Simulation summary

(101) α-cristobalite SiO2 bearing 4.9 OCH3 groups per nm², etch step (*O)3Si(OCH3) + HF(g) → (*O)3SiF + CH3OH(g) (HF replacing OCH3), 1.63 nm² supercell
functional: r2SCAN+rVV10
remark: not checked against measurements
energy change on adsorption of the intact reactant (negative if bound): -0.56 eV
net energy change from isolated reactants to isolated products: -0.29 eV
reaction energy from separated reactants to adsorbed products: -0.72 eV
E_des of the gaseous product: 0.43 eV

non-crystalline Ga-Zn oxide of metal composition Ga:Zn = 2:1, O atom (bonded to 1 Ga and 2 Zn; 3.57 Å from the defect) at interstitial H (charge -1; as a hydroxyl; nearest metals Ga at 2.5 Å, Ga at 2.7 Å, Ga at 3.1 Å, Ga at 3.3 Å and Ga at 3.3 Å)
functional: HSE06 on r2SCAN geometries
remark: such values missed their lab check; a learned potential made the glass; metals trap two of the electrons; includes a lasting rearrangement of the glass
¹⁷O QCC (C_Q): 5.51 MHz

interstitial O in the subsurface of Al-terminated RuAl(100), least strongly bound atom of the O adlayer (9.8 nm⁻², 7 per cell), lowest-energy site at a depth of 2.15 to 4.3 Å, other adatoms remaining on the surface
functional: BEEF-vdW on rescaled rev-vdW-DF2 geometries
remark: the same calculation in rev-vdW-DF2 missed its lab check on pure metals; the layer reconstructs the surface, and other reconstructions may be lower
energy with respect to surface-adsorbed O: 2.74 eV

InAlP2 (P-4m2) with Se on 3.12% of the P sites (6.8×10²⁰ cm⁻³), ordered alloy, periodic array of neutral dopants, at the undoped r2SCAN lattice, no spin-orbit coupling
functional: r2SCAN
remark: not checked against measurements
Fermi level position above the conduction band edge of the undoped host in the rigid-band approximation (RBA) at the same electron count: 0.264 eV
D(EF) for rigid bands of the pure host at matched electron density: 4.8e+21 per eV per cm³

MoO2(acac)2 adsorbed on Mo(321) precovered with 5.4 CO per nm², 1.67 nm² cell, acac: acetylacetonate
functional: rev-vdW-DF2
remark: this method missed its lab check on clean surfaces; an adsorbed state may be short-lived
adsorption energy difference from the bare surface (positive if weaker): 2.22 eV

RuH2Cl2···AlH2Cl product complex formed by gas-phase ligand exchange between RuHCl3 and AlH3, spin-zero state
functional: r2SCAN-D4//ωB97X-D3(BJ)
remark: not checked against measurements; a ground state's spin is unsure
H(298 K) − ΣH(free reactants, 298 K): -296.8 kJ mol⁻¹

the reaction CH3F* → CH3* + F* on Si/Ti-terminated C54-TiSi2(131) (axes a < b < c)
functional: RPBE//rev-vdW-DF2
remark: not checked against measurements
reaction energy with each species adsorbed separately: -2.06 eV

4H-SiC, vanadium dopant on a silicon site complexed with a vacancy on the silicon sublattice, at the h site of Si and the k site of Si, spin moment 1 μB in charge state 0 and 2 μB in charge state -1
functional: HSE06 + one-dimensional multiphonon theory
remark: the same atoms are lower as another defect; the spin is unsure; may be a broken-symmetry spin state; other routes probably dominate; such values missed their lab check badly, and real capture can be far faster
direct non-radiative multiphonon capture cross-section for holes at 300 K, defect initially in charge state -1: 3.9e-21 cm²
direct non-radiative multiphonon capture cross-section for holes at 150 K, defect initially in charge state -1: 3.9e-21 cm²
direct non-radiative multiphonon capture cross-section for holes at 450 K, defect initially in charge state -1: 7.8e-21 cm²
hole trapping coefficient at 300 K via direct multiphonon emission, trap charge state -1 prior to capture: 3.6e-14 cm³/s
Ea(σp) near 300 K, q = -1 before capture: 0.02 eV

GaAs (F-43m, No. 216), ordered alloy with Sn substituting for 1 of 8 Ga atoms, neutral Ga7SnAs8 supercell, space group F-43m
functional: RPBE
average cell edge a reduced to the host unit cell: 5.908 Å

a single Sn adatom at a close-packed step of Nb(110)
functional: r2SCAN+rVV10
remark: this method missed its lab check on metal adatoms; the slab's magnetism may be an artefact
adsorption energy at the step foot, relative to the free atom (negative = bound): -5.315 eV

IrSi (Pnma), Ni on Ir's site
functional: r2SCAN
QTAIM atomic charge q(Ni): -0.17 e
local magnetic moment on Ni: 0 Bohr magnetons
trace of the relaxation volume tensor: -3.6 Å^3
nearest Ni–Si separation: 2.35 Å
nearest Ni–Ir separation: 2.73 Å

amorphous Ga-Zn oxide (Ga:Zn = 1:1), Ga atom (bonded to 5 O; 3.69 Å from the defect) at an O vacancy (charge 0; the missing O was bonded to 2 Ga and 1 Zn; nearest metals Zn at 1.5 Å, Ga at 1.6 Å, Ga at 2.5 Å, Zn at 3.0 Å and Ga at 3.3 Å)
functional: r2SCAN
remark: such values missed their lab check; a learned potential made the glass
quadrupole interaction constant C_Q of the ⁷¹Ga nucleus: -21.2 MHz
asymmetry parameter η of the electric field gradient tensor: 0.58